First-principles data

| crystal | symmetry | functional | result |
|---|---|---|---|
| Fe3Ni2 | P4/mmm | r2SCAN meta-GGA | percent change in lattice parameter a per 1% change in volume 0.38; relative change in cell parameter c (%) for a relative volume change of 1% 0.24 |
| Gd₅Pt₃ | P6₃/mcm, No. 193 | r2SCAN meta-GGA | percent change in lattice parameter a per 1% change in volume 0.16; relative change in cell parameter c (%) for a relative volume change of 1% 0.68 |
| BaHfF₆ | Cmme, No. 67 | r2SCAN meta-GGA | percent change in lattice parameter a per 1% change in volume 0.32; axial strain εb (%) at a volume strain of 1% -0.25; relative change in cell parameter c (%) for a relative volume change of 1% 0.93 |
| In3VO6 | R-3 | r2SCAN+U | percent change in lattice parameter a per 1% change in volume 0.29; relative change in cell parameter c (%) for a relative volume change of 1% 0.43 |
| BaTm₂O₄ | Pnma, No. 62 | r2SCAN meta-GGA | percent change in lattice parameter a per 1% change in volume 0.39; axial strain εb (%) at a volume strain of 1% 0.27; relative change in cell parameter c (%) for a relative volume change of 1% 0.34 |
| Hg₂Cd₂ZnSe₅ | I-4m2, No. 119 | r2SCAN+rVV10 | percent change in lattice parameter a per 1% change in volume 0.36; relative change in cell parameter c (%) for a relative volume change of 1% 0.28 |
| stannite-type Cu₂FeGeSe₄ | - | r2SCAN meta-GGA | percent change in lattice parameter a per 1% change in volume 0.31; relative change in cell parameter c (%) for a relative volume change of 1% 0.38 |
| Zn₃InAlO₆ | R3m, No. 160 | r2SCAN meta-GGA | percent change in lattice parameter a per 1% change in volume 0.35; relative change in cell parameter c (%) for a relative volume change of 1% 0.29 |
| ZrMo2O8 | P-3m1 | r2SCAN+rVV10 | percent change in lattice parameter a per 1% change in volume -0.13; relative change in cell parameter c (%) for a relative volume change of 1% 1.25 |
| C₈H₉F₈N₄NiSb | P4/nmm, No. 129 | r2SCAN+rVV10 | percent change in lattice parameter a per 1% change in volume 0.28; relative change in cell parameter c (%) for a relative volume change of 1% 0.43 |
| AlWO₄ | Cmmm, No. 65 | r2SCAN+U | percent change in lattice parameter a per 1% change in volume 0.29; axial strain εb (%) at a volume strain of 1% 0.29; relative change in cell parameter c (%) for a relative volume change of 1% 0.42 |
| WGe₂ | Pnma, No. 62 | r2SCAN meta-GGA | percent change in lattice parameter a per 1% change in volume 0.38; axial strain εb (%) at a volume strain of 1% 0.36; relative change in cell parameter c (%) for a relative volume change of 1% 0.26 |
| CaGaO(BO₃) | Ccc2, No. 37 | r2SCAN meta-GGA | percent change in lattice parameter a per 1% change in volume 0.46; axial strain εb (%) at a volume strain of 1% 0.30; relative change in cell parameter c (%) for a relative volume change of 1% 0.24 |
| BaSrSiSe₄ | P2₁/m, No. 11 | r2SCAN+rVV10 | percent change in lattice parameter a per 1% change in volume 0.44; axial strain εb (%) at a volume strain of 1% 0.34; relative change in cell parameter c (%) for a relative volume change of 1% 0.18 |
| Sc8N5 | R-3m | r2SCAN meta-GGA | percent change in lattice parameter a per 1% change in volume 0.29; relative change in cell parameter c (%) for a relative volume change of 1% 0.43 |
| Cu2MgSiS4 | I-42m | r2SCAN meta-GGA | percent change in lattice parameter a per 1% change in volume 0.29; relative change in cell parameter c (%) for a relative volume change of 1% 0.43 |
| Cd₂SnGeP₄ | I-4, No. 82 | r2SCAN meta-GGA | percent change in lattice parameter a per 1% change in volume 0.33; relative change in cell parameter c (%) for a relative volume change of 1% 0.34 |
| ScIrO₄ | P2₁/c, No. 14 | r2SCAN meta-GGA | percent change in lattice parameter a per 1% change in volume 0.39; axial strain εb (%) at a volume strain of 1% 0.28; relative change in cell parameter c (%) for a relative volume change of 1% 0.36 |
| GeSiSe₃ | C2/m, No. 12 | r2SCAN+rVV10 | percent change in lattice parameter a per 1% change in volume 0.18; axial strain εb (%) at a volume strain of 1% 0.07; relative change in cell parameter c (%) for a relative volume change of 1% 0.75 |
| ErNiSi₃ | Cmmm, No. 65 | r2SCAN meta-GGA | percent change in lattice parameter a per 1% change in volume 0.35; axial strain εb (%) at a volume strain of 1% 0.23; relative change in cell parameter c (%) for a relative volume change of 1% 0.42 |
| Ag₂PtF₆ | P4₂/mnm, No. 136 | r2SCAN meta-GGA | percent change in lattice parameter a per 1% change in volume 0.55; relative change in cell parameter c (%) for a relative volume change of 1% -0.11 |
| tetragonal WSi₂ | I4/mmm, No. 139 | r2SCAN meta-GGA | percent change in lattice parameter a per 1% change in volume 0.36; relative change in cell parameter c (%) for a relative volume change of 1% 0.28 |
| 2H-WSe2 | P63/mmc | r2SCAN+rVV10 | percent change in lattice parameter a per 1% change in volume 0.12; relative change in cell parameter c (%) for a relative volume change of 1% 0.76 |
| La4SiO8 | Pnma | r2SCAN meta-GGA | percent change in lattice parameter a per 1% change in volume 0.60; axial strain εb (%) at a volume strain of 1% 0.24; relative change in cell parameter c (%) for a relative volume change of 1% 0.15 |
| α-Ge₃N₄ | - | r2SCAN meta-GGA | percent change in lattice parameter a per 1% change in volume 0.34; relative change in cell parameter c (%) for a relative volume change of 1% 0.33 |
| Pb₃Zn₃V₂TeO₁₄ | P321, No. 150 | r2SCAN meta-GGA | percent change in lattice parameter a per 1% change in volume 0.42; relative change in cell parameter c (%) for a relative volume change of 1% 0.15 |
| orpiment (As₂S₃) | - | r2SCAN+rVV10 | percent change in lattice parameter a per 1% change in volume 0.55; axial strain εb (%) at a volume strain of 1% 0.48; relative change in cell parameter c (%) for a relative volume change of 1% 0.04 |
| MoRu₇ | P-6m2, No. 187 | r2SCAN meta-GGA | percent change in lattice parameter a per 1% change in volume 0.35; relative change in cell parameter c (%) for a relative volume change of 1% 0.30 |
| Cu3GeO2(PO4)2 | P21/m | r2SCAN meta-GGA | percent change in lattice parameter a per 1% change in volume 0.40; axial strain εb (%) at a volume strain of 1% 0.23; relative change in cell parameter c (%) for a relative volume change of 1% 0.50 |
| AgRhGeS₄ | Imma, No. 74 | r2SCAN meta-GGA | percent change in lattice parameter a per 1% change in volume 0.35; axial strain εb (%) at a volume strain of 1% 0.30; relative change in cell parameter c (%) for a relative volume change of 1% 0.35 |
| Sr3Ga3Ge2SbO14 | P321 | r2SCAN meta-GGA | percent change in lattice parameter a per 1% change in volume 0.39; relative change in cell parameter c (%) for a relative volume change of 1% 0.22 |
| ZnBe₂Te₃ | Cc, No. 9 | r2SCAN meta-GGA | percent change in lattice parameter a per 1% change in volume 0.33; axial strain εb (%) at a volume strain of 1% 0.33; relative change in cell parameter c (%) for a relative volume change of 1% 0.34 |